Simulation summary

We ran r²SCAN on Sr2RhZn2 (space group C2/m) and found that its real part of the dielectric function at 633 nm is -4.2 and its ε2 at 633 nm is 16.
We ran r2SCAN+rVV10 on BaCaBr₄ (space group P2/c) and found that its NN Ca–Br separation is 2.82 Å and its NN Ba–Br separation is 3.21 Å.
When M′-type SmTaO₄ is calculated with r2SCAN shifted to the HSE06 gap, the principal refractive index at 589 nm (axis inclined 15° to c) is 2.02, the nb(589 nm) is 2.05 and the index of refraction at 22° to the a-axis for a wavelength of 589 nm is 2.15.
When Ca₂Au₃Zn₄Sn (space group P-4m2) is calculated with r²SCAN, the ρλ product along the least favorable axis is 38.3 ×10⁻¹⁶ Ω m².
When BiSn₃Te₄ (space group R-3m) is calculated with r2SCAN+rVV10, the Drude plasma frequency is 4.56 eV, the Fermi velocity vF (rms) is 7.06 ×10⁵ m/s, the λ × ρ0 is 18.2 ×10⁻¹⁶ Ω m², the lowest Drude plasma frequency is 3.34 eV, the largest principal plasma frequency is 5.06 eV and the resistivity–mean free path product along the best axis is 15.1 ×10⁻¹⁶ Ω m².
We ran r2SCAN+rVV10 on KTlI₂ (space group R-3m) and found that its hole effective mass mh* in the (001) plane is 1.9 m_0 and its hole effective mass along the c axis is 0.77 m_0.
When LaAuSbS (space group R-3m) is calculated with r2SCAN+rVV10, the lanthanum 5d occupation number per atom is 1.9, the lanthanum 4f occupation number per atom is 0.2, the lanthanum 4f band centre (filled states only, Fermi level at zero) is -2.57 eV, the gold 5d occupation number per atom is 9.6, the gold 5d band centre (filled states only, Fermi level at zero) is -5.11 eV and the antimony 5s occupation number per atom is 1.7.
We ran r²SCAN on Ca2CdIrO6 (space group R-3) and found that its E_hull is 31 meV/atom, its cohesive energy is 4.85 eV atom⁻¹, its density is 6.20 g/cm^3 and its energy of formation including the spin-orbit interaction is -1.913 eV atom⁻¹.
When Hf₆NbIr₅ (space group Cmmm) is calculated with r²SCAN, the E_f is -0.87 eV atom⁻¹.
We ran r2SCAN+rVV10 shifted to the HSE06 gap on BiBr₂Cl (space group C2/m) and found that its optical absorption edge at 1 μm⁻¹ (direct transitions only) is 3.75 eV, its calculated absorption threshold measured from the band-gap energy is 0.15 eV, its optical absorption edge at 10 μm⁻¹ (direct transitions only) is 4.14 eV, its α at 589 nm (direct transitions only) is 0.00 per μm and its theoretical maximum power conversion efficiency of a 0.5 μm thick solar cell from direct absorption is 0.4 %.
We ran r²SCAN on NiIrGa₂ (space group P4/mmm) and found that its Drude plasma frequency is 5.28 eV, its Fermi velocity vF (rms) is 6.53 ×10⁵ m/s, its λ × ρ0 is 11.8 ×10⁻¹⁶ Ω m², its lowest Drude plasma frequency is 5.08 eV, its largest principal plasma frequency is 5.67 eV and its resistivity–mean free path product along the best axis is 10.1 ×10⁻¹⁶ Ω m².
We ran r²SCAN on Ti₂MnNi₂Al₅ (space group P4/mbm) and found that its average QTAIM charge of Ti is 1.30 e, its average QTAIM charge of Mn is -0.26 e, its average QTAIM charge of Ni is -3.09 e and its average QTAIM charge of Al is 0.77 e.
When NbW₂Mo (space group Immm) is calculated with r²SCAN, the ρλ product along the least favorable axis is 10.6 ×10⁻¹⁶ Ω m².
We ran r2SCAN+rVV10 on CaAg₂F₆ (space group P-1) and found that its compression modulus is 71 GPa.
When 119Sn Mössbauer spectroscopy of Ni₃InSn₅ (space group P6/mmm) is calculated with r²SCAN, the mean isomer shift δ with respect to CaSnO₃ or SnO₂ is 2.20 mm/s.
We ran r2SCAN+U on Na₂MgCoF₇ (space group Imma) and found that its hole effective mass along the a axis is 20 m_0.
We ran r2SCAN+rVV10 on C32H26CuN8O10 (space group P-1) and found that its copper 3d occupation number per atom is 9.3, its occupied Cu 3d band center relative to the valence band maximum is -2.00 eV, its carbon 2p occupation number per atom is 2.6, its occupied C 2p band center relative to the valence band maximum is -5.37 eV, its oxygen 2p occupation number per atom is 4.6 and its occupied O 2p band center relative to the valence band maximum is -4.37 eV.
We ran r²SCAN on Mg₃PdAg (space group Cmcm) and found that its C44 is 54.1 GPa, its C55 is 17.1 GPa and its C66 is 54.3 GPa.
When TiIn₃ (space group I4/mmm) is calculated with r²SCAN (remark: metallic, and in good metals electrons carry most of the heat), the Wiedemann–Franz electronic thermal conductivity at 300 K is 43 W m-1 K-1, the B/G is 1.77, the speed of sound (longitudinal) is 4.33 km/s, the speed of sound (transverse waves) is 2.46 km/s, the mean sound velocity vm is 2.73 km/s, the Debye characteristic temperature is 295 K and the minimal lattice thermal conductivity (k_min) is 0.68 W m-1 K-1.
We ran r²SCAN on RuRh4 (space group I4/m) and found that its width of the energy range where the principal components of Re ε differ in sign is 0.00 eV and its interband ε2 averaged over 800–2500 nm is 80.
When Cd₃In₂Se₆ (space group R3) is calculated with r2SCAN+rVV10, the cadmium 4d occupation number per atom is 10, the occupied Cd 4d band center relative to the valence band maximum is -7.79 eV, the indium 5s occupation number per atom is 1.0, the occupied In 5s band center relative to the valence band maximum is -5.94 eV, the indium 5p occupation number per atom is 1.6 and the selenium 4p occupation number per atom is 4.8.
We ran r²SCAN on Hf₄VSn₃ (space group I4/mcm) and found that its mean atomic volume is 20.8 Å3/atom.
We ran r²SCAN on TiNb3 (space group Fm-3m) and found that its Ti 3d partial density of states at the Fermi level per eV per Ti atom is 1.43 and its Nb 4d partial density of states at the Fermi level per eV per Nb atom is 1.18.
When C₁₀H₈CdCl₂N₂ (space group C2/c) is calculated with r2SCAN+rVV10, the calculated direct band gap is 3.14 eV.